First-principles data

According to r²SCAN+rVV10, Reuss's bound at 300 K, Ca2NdRuO6 [Pc] has a r2SCAN Reuss-averaged bulk modulus at 300 K of 142.1 GPa.